Simulation summary

compound & space group & system & functional & remark & Fermi contact term for ⁶⁹Ga [MHz] & ⁶⁹Ga anisotropic hyperfine parameter b (A∥ = a + 2b) [MHz] \\
\hline
wurtzite GaN & - & nearest-neighbor $\mathrm{Be_{Ga}}$–$\mathrm{Zn_{Ga}}$ pair, charge -1, spin 1/2, about C1 symmetry, nucleus: Ga with 4 N at 1.95 to 1.97 Å, 4.59 Å from the atom with the most spin & r2SCAN on HSE06 geometries & the isotropic part lacks core polarization; in a test radical the isotropic part was over 25% off the all-electron value & 0.25 & 4.80 \\
beta-Ga2O3 & C2/m & Fe on Ga's site next to N on O's site, charge +1, spin 5/2, on the Ga site with 6 O at a mean 2.00 Å and the O site with 3 Ga at a mean 1.87 Å, about Cs symmetry, nucleus: Ga with 6 O at 1.93 to 2.07 Å, 3.07 Å from the atom with the most spin, mean of 2 alike & DD-PBE0 on HSE06 geometries & the isotropic part lacks core polarization & 3.50 & 0.71 \\